{"formula": "BaSr2Ag6", "sg": "P6/mmm", "case": "Zn substituting for Ag, 1 in 18", "xc": "r2SCAN+SOC", "average DOS within approximately ±0.4 eV of the Fermi level [states/eV per atom]": 0.419}
{"formula": "tetragonal LaCoBC", "sg": "P4/nmm, #129", "case": "neutral B vacancy (VB), simulation box of 32 atoms", "xc": "PBEsol+DMFT", "largest screened d-shell local moment in the paramagnetic phase [μ_B]": 0.365, "maximum equal-time d-shell moment [μ_B]": 1.472}
{"formula": "orthorhombic Sr2Au4InSn3", "sg": "C222, #21", "case": "Pt substituting for Au (PtAu) (site 2 of 3), site fraction 1/12", "xc": "DFT (r2SCAN)", "substitution energy E_sub [eV]": -0.52}
{"formula": "monoclinic Ba3CuIn", "sg": "C2/m, #12", "xc": "PET-OMAD-S (machine-learned potential)", "frequency of the lowest Γ-point optical mode (negative values denote imaginary frequencies) [cm⁻¹]": 27.91}
{"formula": "monoclinic YAu6Al (010) surface", "sg": "C2/m, #12", "case": "10.8 Å slab", "xc": "SG4", "remark": "doubtful", "average DOS within approximately ±0.2 eV of the Fermi level [states/eV per atom]": 0.312}
{"formula": "tetragonal Co3Ga2Al", "sg": "P4/mmm, #123", "case": "neutral N interstitial (N_i), vs. pure elements, 24 atoms/cell", "xc": "DFT (r2SCAN)", "remark": "doubtful: it includes the strain energy of another functional's geometry", "E_f [eV]": 1.56}
{"formula": "PtS2", "sg": "R-3m", "case": "sheet, 3 layers", "xc": "HSE06+D3", "cleavage energy Ecl [J/m^2]": 0.33}
{"formula": "W2S3Te", "sg": "R3m", "xc": "PET-MAD-S 1.6+D3(BJ) (machine-learned potential)", "volume [Å³/atom]": 19.4}
{"formula": "tetragonal AgCd2AlSe4", "sg": "I-42m, #121", "case": "neutral Al vacancy (VAl), simulation box of 32 atoms", "xc": "hybrid DFT (HSE06)", "calculated E_LUMO − E_HOMO [eV]": 0.000}
{"formula": "cubic TiRh3", "sg": "Pm-3m, #221", "case": "Mg substituting for Rh (MgRh), site fraction 1/24", "xc": "hybrid DFT (HSE06)", "average DOS within approximately ±0.4 eV of the Fermi level [states/eV per atom]": 0.568}
{"formula": "Cs2Ba2AsSb", "sg": "P4mm", "xc": "evGW0@r2SCAN", "calculated E_gap [eV]": 1.67}
{"formula": "monoclinic Hg3Zn5Te8", "sg": "Cm, #8", "case": "Al substituting for Zn (AlZn) (site 3 of 4), site fraction 1/10", "xc": "hybrid DFT (HSE06)", "substitution energy E_sub [eV]": 1.13}
{"formula": "triclinic Cu4Ge2Te3Se3", "sg": "P1, #1", "xc": "DFT-PBEsol", "R at 589 nm [%]": 38.03, "optical constant n at 589 nm": 3.397, "extinction coefficient k at 589 nm": 1.611, "optical constant n at 193 nm": 1.855, "extinction coefficient k at 193 nm": 2.222}
{"formula": "Sc3NiGa3Ge2", "sg": "P-62m", "case": "(10-10) surface, 11.4 Å film", "xc": "SevenNet-0 (machine-learned potential)", "surface formation energy [J/m^2]": 0.98}
{"formula": "tetragonal Rh3CoGa4 (110) surface", "sg": "P4/mmm, #123", "case": "6.3 Å slab", "xc": "DFT-PBEsol", "average DOS within approximately ±0.2 eV of the Fermi level [states/eV per atom]": 0.599, "spin polarization P close to the Fermi level [%]": -10.70, "largest atomic spin magnetic moment [μ_B]": 0.310}
{"formula": "LaRh6Se8", "sg": "R-3", "xc": "HSE12s", "average DOS within approximately ±0.4 eV of the Fermi level [states/eV per atom]": 0.314}